Simulation summary

With r²SCAN, we obtain for NiAg3Au12 in P4/mmm an E_form of -0.02 eV per atom.
With r²SCAN, we obtain for tetragonal Ga₅AlSn in P4/mmm, No. 123 an E_form of 0.14 eV per atom.